{"formula": "additional O atom in a-MoN", "case": "averaged over supercells, no ZPE correction", "xc": "PBEsol on rescaled r²SCAN geometries", "remark": "not checked against measurements; a most stable site has a host atom moved to another place, and a lower one may have been missed; a learned potential made the glass", "solution energy per atom at the most stable site relative to triplet O2 gas [eV]": -3.09}
{"formula": "α-CaF2", "case": "oxygen interstitial (O(i))", "xc": "DD-RSH-CAM", "remark": "the guest may have taken a host atom's site", "O–F nearest-neighbour bond length for charge -1 [Å]": 2.21, "O–Ca nearest-neighbour bond length for charge -2 [Å]": 2.14}
{"formula": "substitutional In at the Sc site 0.2 Å below the Al/Sc-terminated Al3Sc(111) surface", "case": "structural relaxation displaces indium from the site", "xc": "r²SCAN+rVV10 on rescaled rev-vdW-DF2 geometries", "remark": "the same calculation in rev-vdW-DF2 missed its lab check on pure metals", "E_form(In_Sc) with respect to InH3(g) − 3/2 H2(g) and solid Sc [eV]": -0.51, "solute segregation energy (zero at the corresponding site 4.9 Å deep, negative where this site is more stable) [eV]": -2.10}
{"formula": "SiC adsorbed on the Al-terminated θ-CuAl2(001) surface", "xc": "rev-vdW-DF2", "net QTAIM charge on the adsorbate [e]": -2.21, "adsorbate-induced work function change, one adsorbate per 1.46 nm² [eV]": 0.15, "highest harmonic vibrational frequency of the adsorbate [cm^-1]": 828}
{"formula": "gas-phase dissociative ionization e⁻ + TaMeCl3 → TaCl3⁺ + CH3 + 2 e⁻", "xc": "ωB97M-V//ωB97X-D3(BJ)", "remark": "not checked against measurements", "0 K thermochemical threshold energy [eV]": 10.49}
{"formula": "Mo1 Si2(110) surface", "case": "C11b structure, unreconstructed", "xc": "RPBE on rescaled PBEsol geometries", "remark": "not checked against measurements", "surface energy per unit area [J m-2]": 2.02}
{"formula": "one Ne atom on free-standing monolayer h-BN with a divacancy", "xc": "HSE06-D3(BJ) on r²SCAN+rVV10 geometries", "remark": "r2SCAN+rVV10 missed its lab check on the few such cases measured", "adsorption energy E_ads in the physisorbed state (negative when bound) [eV]": -0.029, "energy at the minimum within the aperture relative to the separated gas and sheet [eV]": -0.030}
{"formula": "binding of F⁻ to [ZnF2(H2O)4] in water to give [ZnF3(H2O)2]⁻ and 2 H2O", "xc": "LC-ωPBE-D3(BJ)/SMD//B3LYP-D4 with no outer waters", "remark": "the same calculation in ωB97M-V/SMD missed its lab check; the method's mean absolute error on like measurements is 8.8 log units", "log K for binding at 25 °C": 12.2}
{"formula": "Mo2 N1", "sg": "I41/amd", "case": "C randomly substituted for N, 3.1 defects per 100 lattice sites, i.e. 9% of the N sublattice", "xc": "r²SCAN on PBEsol geometries", "remark": "the perfect host distorts too; even the perfect host changes shape in PBEsol, so it may not keep this structure", "density of states at the Fermi level [states/(eV atom)]": 0.47}
{"formula": "acid dissociation [In(HO2)(H2O)5]²⁺ ⇌ [In(HO2)(OH)(H2O)4]⁺ + H⁺ in water", "case": "ligand, in any protonation state: peroxide", "xc": "r²SCAN-D4/SMD//B3LYP-D4 with no outer waters and a literature proton hydration energy", "remark": "the same calculation in ωB97M-V/SMD missed its lab check; the method's mean absolute error on like measurements is 4.0 log units", "pK_a at 25 °C": 0.6}
{"formula": "Mo1 N1", "sg": "Pnma", "case": "vacancy-mediated migration of silicon, Mo-site substitution plus Mo vacancy, b < c < a cell convention", "xc": "DFT (r2SCAN)", "remark": "a structure wasn't relaxed in its final electronic state", "net atomic charge of Si from Bader analysis, lowest-energy state [e]": 3.04, "Si magnetic moment in the lowest-energy configuration [μ_B]": 0.0, "relaxation volume in the lowest-energy state [Å3]": -3.3, "d_min(Si-N) in the lowest-energy configuration [Å]": 1.67}
{"formula": "As1 Cd4 Cu7", "sg": "Pnnm", "case": "r2SCAN-optimized geometry with lattice parameters c < a < b", "xc": "LAK", "ballistic conductance per unit area across the (001) plane [×10¹⁵ S/m²]": 0.421, "ballistic conductance per unit area across the (100) plane [×10¹⁵ S/m²]": 0.391, "ballistic conductance per unit area across the (010) plane [×10¹⁵ S/m²]": 0.439, "ballistic conductance per unit area across the (110) plane [×10¹⁵ S/m²]": 0.413, "ballistic conductance per unit area across the (101) plane [×10¹⁵ S/m²]": 0.405, "ballistic conductance per unit area across the (011) plane [×10¹⁵ S/m²]": 0.431}
{"formula": "fluorine-terminated m-ZrO2(-111) with a F surface density of 18.0 nm⁻²", "case": "reaction Zr* + 4 F* + 3 HNMe2(g) → Zr vacancy + ZrF(NMe2)3(g) + 3 HF(g) at a top Zr atom (originally bonded to already come out onto the surface, 6.4 Å from its site, and has 6 F), rebuilt surface structure, A_cell = 1.33 nm²", "xc": "HSE06-D3(BJ)//r²SCAN+rVV10", "remark": "r2SCAN+rVV10 missed its lab check on which materials etch; the surface has many rebuilt forms, and lower ones may exist; the surface is metastable, as it has a lower form", "overall reaction energy, normalized per atom removed [eV]": 5.81}
{"formula": "polar orthorhombic (Pca21) Hf0.5Zr0.5O2 with B on 6.25% of the cation sites and compensating vacancies on 1.56% of the O sites", "case": "σ = 0, single SQS configuration, Hf15Zr15B2O63", "xc": "DFT (LDA)", "remark": "not checked against measurements", "tr(ε∞)/3": 5.14}
{"formula": "adsorbed N(CH3)3 on the (110) surface of molybdenum", "case": "A = 1.12 nm²", "xc": "rev-vdW-DF2", "ΔE_ads per adsorbate (mean, 0.9 nm^-2, negative = exothermic) [eV]": -1.18, "ΔE_ads per adsorbate (mean, 1.8 nm^-2, negative = exothermic) [eV]": -1.09, "ΔE_ads per adsorbate (mean, 2.7 nm^-2, negative = exothermic) [eV]": -0.95, "ΔE_ads per adsorbate (mean, 3.6 nm^-2, negative = exothermic) [eV]": -0.77}
{"formula": "dissociation of Mo(CH3C(CH2)(CH3)N)* into Mo* and CH3C(CH2)(CH3)N* on Si-terminated Mo3Si(110)", "xc": "optB88-vdW//rev-vdW-DF2", "remark": "the same calculation in rev-vdW-DF2 missed its lab check; the saddle has no imaginary mode on a rigid slab; an earlier saddle may be higher", "intrinsic activation energy of the surface step, from the adsorbed reactant [eV]": 0.72}
{"formula": "gas-phase reaction VCl3(hmds) → VCl3 + hmds", "case": "hmds: bis(trimethylsilyl)amido", "xc": "a collision-limit estimate on PBE0-D3(BJ)", "remark": "not checked against measurements", "log10 of the upper-bound first-order rate constant (s⁻¹) in the high-pressure limit at 200 °C": -12.6, "log10 of the upper-bound first-order rate constant (s⁻¹) in the high-pressure limit at 300 °C": -6.7, "log10 of the upper-bound first-order rate constant (s⁻¹) in the high-pressure limit at 400 °C": -2.6}
{"formula": "a-Si3N4 with an areal density of 4.3 per nm² for NH2 and 4.3 per nm² for NH", "case": "reaction [CHO2]* + Hf(NMe2)4 → NMe2* + [CHO2]Hf(NMe2)3 (Hf(NMe2)4 = tetrakis(dimethylamido)hafnium) at a full inhibitor layer of HCOOH (bound by HCOOH + NH2* → CHO2* + NH3; 4.3 per nm²), less one molecule per cell,, supercell area of 1.16 nm²", "xc": "rev-vdW-DF2//r²SCAN+rVV10", "remark": "not checked against measurements; its edge-sharing tetrahedra may be unusually reactive; one patch of a glass that a learned potential made; the slab has a lower form", "reaction energy with the products still adsorbed, referenced to the separated reactants [eV]": -1.39, "overall energy change of reaction from isolated reactants to isolated products [eV]": -0.76}
{"formula": "anatase TiO2", "sg": "I41/amd", "case": "N on O's site, charge -1", "xc": "DFT (r2SCAN)", "remark": "such values missed their lab check", "initial-state O 1s core-level shift (CLS) in binding energy vs. pristine bulk, mean over 2 atoms 2.5 Å from the defect centre [eV]": -0.12, "initial-state O 1s core-level shift (CLS) in binding energy vs. pristine bulk, mean over 4 atoms 2.8 Å from the defect centre [eV]": -0.08, "initial-state O 1s core-level shift (CLS) in binding energy vs. pristine bulk, mean over 4 atoms 3.1 Å from the defect centre [eV]": -0.11, "initial-state O 1s core-level shift (CLS) in binding energy vs. pristine bulk, mean over 2 atoms 3.7 Å from the defect centre [eV]": -0.05, "initial-state O 1s core-level shift (CLS) in binding energy vs. pristine bulk, mean over 2 atoms 3.8 Å from the defect centre [eV]": -0.19, "initial-state shift in O 1s core-electron binding energy (ΔCEBE) from its perfect-crystal value, for a single atom 4.0 Å from the defect center [eV]": -0.19}
{"formula": "Ni(EtCp)2 adsorbed on Si-terminated NiSi2(111)", "xc": "detailed balance with unit sticking on rev-vdW-DF2", "remark": "this method missed its lab check on binding energies", "log10 of the desorption rate constant in s⁻¹ at 200 °C": 4.3, "log10 of the desorption rate constant in s⁻¹ at 300 °C": 7.1, "log10 of the desorption rate constant in s⁻¹ at 400 °C": 8.9}
{"formula": "bare W(110) slab", "case": "reaction HfCp2Me2 → Hf(C5H5)2Me* + Me* (HfCp2Me2 = bis(cyclopentadienyl)dimethylhafnium) at a full inhibitor layer of butanal (bound by butanal → C4H7O* + ½ H2; 4.0 per nm²), less one molecule per cell,, 1.48 nm² slab cell, gas phase at 10 Pa", "xc": "transition-state theory on r²SCAN+rVV10", "remark": "not checked against measurements; a higher saddle may lie on the way; from a constrained structure, not a true saddle; other bonds change too; the inhibitors move aside, over an unknown barrier; the top may be a constrained point on the way into the layer; with estimated vibrations", "Ea(from adsorbed state, 250 °C) in the Arrhenius rate law [eV]": 0.58, "log10 of the frequency factor for reaction of the adsorbed molecule in s⁻¹ at 250 °C": 12.1, "decadic logarithm of the rate coefficient in s⁻¹ for reaction out of the adsorbed state at 250 °C": 6.4, "decadic logarithm of the reverse reaction rate constant, k in s⁻¹, at 250 °C": -4.1, "log10 of the reaction probability at 250 °C": -3.4}
{"formula": "amorphous InGaZnO4", "case": "O atom (bonded to 1 In, 1 Ga and 1 Zn; 2.71 Å from the defect) at an O vacancy holding two H (charge 0; as two H on metals; the missing O was bonded to 1 In, 1 Ga and 1 Zn; nearest metals Ga at 1.9 Å, Zn at 2.3 Å, In at 2.5 Å, Ga at 2.8 Å and Ga at 3.1 Å)", "xc": "DFT (r2SCAN)", "remark": "not checked against measurements; a learned potential made the glass; includes a lasting rearrangement of the glass; with the core hole its sign may differ", "initial-state contribution to the O 1s binding energy shift from the average over O atoms in the defect-free film [eV]": 0.23, "defect-induced initial-state shift in the O 1s binding energy of the same atom [eV]": -0.06}
{"formula": "a-Rh80P20", "case": "liquid-quenched", "xc": "r²SCAN on PBEsol geometries", "remark": "a learned potential made the glass", "density of states at the Fermi level [states/(eV atom)]": 1.1}
{"formula": "polar orthorhombic (Pca21) ZrO2 with Sr on 3.12% of the cation sites and compensating vacancies on 1.56% of the O sites", "case": "ε_biax = -1%, (111) film, one Zr31SrO63 SQS, monodomain, axes: 1 long, 3 along P (P = 0 in fluorite)", "xc": "DFT (LDA)", "remark": "not checked against measurements", "stiffness matrix element C44 [GPa]": 85, "stiffness matrix element C55 [GPa]": 89, "stiffness matrix element C66 [GPa]": 120}
{"formula": "wurtzite AlN with Zr on 6.25% of the cation sites and compensating vacancies on 2.08% of the cation sites", "case": "(0001) film at -3% biaxial strain, one quasi-random Al44Zr3N48 cell", "xc": "DFT (LDA)", "remark": "not checked against measurements", "basal-plane static dielectric constant at fixed strain": 8.42, "ε∥(0) for E ∥ c at fixed strain": 11.74}
{"formula": "pseudomorphic V on Hf(0001)", "xc": "r²SCAN+rVV10", "remark": "this method missed its lab check on wetting; the slab's magnetism may be an artefact", "energy change per atom on transferring metal from its unstrained bulk to monolayer 1 (negative when it wets) [eV]": 0.44, "film growth energy per atom for monolayer 2, referenced to the relaxed bulk metal [eV]": 0.35, "film growth energy per atom for monolayer 3, referenced to the relaxed bulk metal [eV]": 0.42, "Δγ for the first monolayer, bulk-metal reference [J m-2]": 0.80, "mean adatom binding energy in the first ML, gas-phase atom reference (positive = bound) [eV]": 4.47, "energy per atom to bury the first monolayer beneath the top substrate layer [eV]": 0.06}
{"formula": "second transition state in the aqueous oxidation of the Si-Si bond of Si(OSiH3)2(SiH3)-SiH3 (a cluster model of silicon under its native oxide) by HO2⁻", "case": "3 further explicit waters, etchant at 1 mol/L, multistep oxidation; at this point: Si-O forms, Si-Si breaks and O-O breaks", "xc": "B3LYP-D4/C-PCM", "Si(central)–Si(leaving) bond length [Å]": 2.508, "imaginary frequency magnitude [cm^-1]": 373}
{"formula": "gas-phase dissociation Si(nBu)F2 → Si(nBu)F + F", "xc": "CCSD(T)//ωB97X-D3(BJ)", "remark": "not checked against measurements", "energy required to break the bond at T = 0 K [eV]": 5.18}
{"formula": "an isolated pair of neutral Cu and La atoms", "case": "lowest electronic state found, head-on collision, by centre-of-mass energy", "xc": "scalar-relativistic MP2", "remark": "not checked against measurements", "closest-approach distance at 100 eV [Å]": 1.089, "closest-approach distance at 300 eV [Å]": 0.870, "closest-approach distance at 1000 eV [Å]": 0.643, "closest-approach distance at 3000 eV [Å]": 0.4593}
{"formula": "Ru(10-11) with adsorbed CHCCHCCCHCHO", "xc": "RPBE//rev-vdW-DF2", "remark": "the same calculation in rev-vdW-DF2 missed its lab check", "adsorption energy, with more negative values meaning stronger binding [eV]": -5.29, "formation energy E_f with respect to gaseous CH4, H2O and H2 [eV]": 8.96}
{"formula": "amorphous 1:3:2 indium-gallium-zinc oxide", "case": "Zn atom (bonded to 4 O; 2.93 Å from the defect) at interstitial H (charge -1; as H on metal; nearest metals In at 1.8 Å, Zn at 2.2 Å, Zn at 2.9 Å, Zn at 2.9 Å and Ga at 3.1 Å)", "xc": "DFT (r2SCAN)", "remark": "such values missed their lab check; a learned potential made the glass; usually not the lowest form at this charge; includes a lasting rearrangement of the glass", "⁶⁷Zn C_Q [MHz]": 18.8, "EFG asymmetry parameter η": 0.47}
{"formula": "H-covered Ge(001)-2×1, with one As atom as the first atom's partner in its dimer", "case": "reaction H* + H* → H2(g) (recombinative desorption) at neighbouring atoms of two dimers in one row (Ge-H and Ge-H), no H on As, 2.56 nm² cell", "xc": "rev-vdW-DF2//r²SCAN+rVV10", "remark": "not checked against measurements", "ΔE_rxn (separated products) [eV]": 1.08, "reaction energy to the adsorbed products, before desorption [eV]": 1.02, "energy of desorption of the gaseous product [eV]": 0.05}